HSE gives the (001) facet of B12 Pu1 (space group Fm-3m, cubic) (7.4 Å thin film) (remark: doubtful: it includes the strain energy of another functional's geometry) a surface energy of 4.25 J/m2.
HSE gives the (110) facet of Fe5 Ni1 Pd3 Pt1 (space group P4mm, tetragonal) (7.5 Å thin film) (remark: doubtful: it includes the strain energy of another functional's geometry) a surface energy of 1.65 J/m2.
HSE gives the (010) surface of YB2C (space group Pbam) (10.2 Å film) (remark: doubtful: it includes the strain energy of another functional's geometry) a surface energy of 2.91 J/m2.
GGA-PBEsol predicts that the (010) facet of Ba3 Ge2 Mg1 (space group Ibam, orthorhombic) (23.0 Å thin film) has a surface energy of 0.43 J/m2.
GGA-PBEsol predicts that the (100) facet of Mn1 Sn2 Te4 (space group C2/m, monoclinic) (6.8 Å thin film) has a surface energy of 0.36 J/m2.
BLYP predicts that the (110) surface of MgScRhPd (space group F-43m) (4.5 Å film) (remark: doubtful: it includes the strain energy of another functional's geometry) has a surface energy of 0.99 J/m2.
PET-MAD-S 1.6 (machine-learned potential) predicts that the (11-20) facet of Ag2 Ca4 Ga1 In1 (space group R-3m, rhombohedral) (13.0 Å thin film) has a surface energy of 0.70 J/m2.
HSE12s predicts that the (100) facet of Fe7 Mn1 (space group Cmmm, orthorhombic) (6.9 Å thin film) (remark: doubtful: it includes the strain energy of another functional's geometry) has a surface energy of 0.88 J/m2.
HSE gives the (11-20) facet of wurtsalt ZnZrN2 (space group P3m1, trigonal) (4.9 Å thin film) a surface energy of 1.64 J/m2.
GGA-PBEsol predicts that the (001) surface of GdS2 (space group P21/c) (15.5 Å film) has a surface energy of 0.93 J/m2.
HISS predicts that the (100) facet of Ag1 Sr2 (space group Pnma, orthorhombic) (8.8 Å thin film) (remark: doubtful: it includes the strain energy of another functional's geometry) has a surface energy of 0.42 J/m2.
GGA-PBEsol predicts that the (100) facet of Ba1 Ga3 Ni1 (space group I4mm, tetragonal) (8.8 Å thin film) has a surface energy of 0.87 J/m2.
GGA-PBEsol gives the (110) surface of Pd4Cu5 (space group I4/mmm) (17.0 Å film) a surface energy of 1.83 J/m2.
DFT-LDA predicts that the (010) facet of Co2 Ni1 Se4 (space group C2/m, monoclinic) (8.9 Å thin film) (remark: doubtful: it includes the strain energy of another functional's geometry) has a surface energy of 0.92 J/m2.
vdW-DF-C09 predicts that the (10-11) facet of La2 Sr1 (space group P-3m1, trigonal) (9.3 Å thin film) has a surface energy of 0.97 J/m2.
PET-MAD-S 1.6 (machine-learned potential) predicts that the (100) surface of Zr3SiN (space group Cmcm) (3.4 Å film) has a surface energy of 2.08 J/m2.
PET-MAD-S 1.6 (machine-learned potential) predicts that the (110) facet of Al1 Pd1 Rh1 Zn1 (space group P4mm, tetragonal) (6.4 Å thin film) has a surface energy of 1.69 J/m2.
BEEF-vdW predicts that the (110) facet of Au1 Li1 S2 (space group C2/m, monoclinic) (12.6 Å thin film) has a surface energy of 0.54 J/m2.
HSE predicts that the (11-20) surface of CsTlTe (space group P3m1) (9.9 Å film) has a surface energy of 0.12 J/m2.
r²SCAN gives the (010) facet of Au1 Cu1 Ni3 Sn2 (space group Cm, monoclinic) (5.9 Å thin film) a surface energy of 1.15 J/m2.
PET-MAD-S 1.6 (machine-learned potential) predicts that the (11-20) surface of AlBAs2 (space group R3m) (9.2 Å film) has a surface energy of 0.66 J/m2.
r²SCAN predicts that the (001) facet of In1 K1 S1 (space group Cmcm, orthorhombic) (9.0 Å thin film) has a surface energy of 0.23 J/m2.
HSE predicts that the (010) facet of Co6 Fe1 Ga3 (space group P21/m, monoclinic) (8.0 Å thin film) (remark: doubtful: it includes the strain energy of another functional's geometry) has a surface energy of 1.42 J/m2.
r²SCAN gives the (101) facet of Al4 V2 Y1 (space group I4/mmm, tetragonal) (12.3 Å thin film) a surface energy of 1.91 J/m2.
PET-MAD-S 1.6 (machine-learned potential) predicts that the (010) surface of VMo3 (space group Immm) (4.4 Å film) has a surface energy of 2.86 J/m2.
GGA-PBEsol gives the (11-20) surface of BaIrPdO6 (space group P312) (7.8 Å film) a surface energy of 1.00 J/m2.
r2SCAN+rVV10 gives the (110) facet of Li1 Rh1 Sn1 Zr1 (space group F-43m, cubic) (6.8 Å thin film) (remark: doubtful: it includes the strain energy of another functional's geometry) a surface energy of 1.82 J/m2.
HSE gives the (100) facet of Cu1 Rh3 (space group I4/mmm, tetragonal) (9.3 Å thin film) (remark: doubtful: it includes the strain energy of another functional's geometry) a surface energy of 2.26 J/m2.
HSE gives the (11-20) facet of N1 Sn1 Ti2 (space group P63/mmc, hexagonal) (7.8 Å thin film) (remark: doubtful: it includes the strain energy of another functional's geometry) a surface energy of 1.51 J/m2.
BEEF-vdW gives the (101) facet of Al1 Ga1 Se4 Sr1 (space group P4/nbm, tetragonal) (9.6 Å thin film) (remark: doubtful: it includes the strain energy of another functional's geometry) a surface energy of 0.56 J/m2.
r²SCAN gives the (010) facet of Bi3 Se2 Te1 Y6 (space group C2/m, monoclinic) (6.4 Å thin film) a surface energy of 0.99 J/m2.
MACE-MPA-0+D3(BJ) (machine-learned potential) gives the (11-20) facet of Ca1 O3 Zr1 (space group R3c, rhombohedral) (5.6 Å thin film) a surface energy of 1.32 J/m2.